According to rVV10, AlGa3S4Br4 in Cm (on the lattice of AlGa3S4I4) has a direction-averaged hole mass mh (harmonic mean) of 1.578 m_0.

At the r²SCAN+D3(BJ) level, S1 Se2 in P2_1 shows a direction-averaged hole mass mh (harmonic mean) of 0.974 m_0.

According to r²SCAN+D3(BJ), C6H22Br4N2Sn in P-1 has a direction-averaged hole mass mh (harmonic mean) of 2.924 m_0.

According to BLYP, Mg3 N2 in P-3m1 (-1.5% isotropic strain within the (11-20) plane) has a direction-averaged hole mass mh (harmonic mean) of 0.446 m_0, a strain energy per atom of 3.167 meV atom⁻¹ and a mean in-plane stress σ∥ (positive = tensile) of -2.883 GPa.

At the PBEsol level, C1 Cs1 N1 in Pmmn (remark: doubtful) shows a direction-averaged hole mass mh (harmonic mean) of 2.019 m_0.

At the PBEsol level, Au1 Cs4 O2 Rb1 S1 in P4/mmm (remark: doubtful) shows a direction-averaged hole mass mh (harmonic mean) of 1.603 m_0.

According to AM05, hexagonal LiO in P6_3/mmc (uniaxial strain ∥ [1-100]: -0.75%) (remark: doubtful) has a direction-averaged hole mass mh (harmonic mean) of 2.890 m_0.

At the PBEsol+U level, Sr2UZnO6 in Fm-3m (remark: doubtful) shows a direction-averaged hole mass mh (harmonic mean) of 1.379 m_0.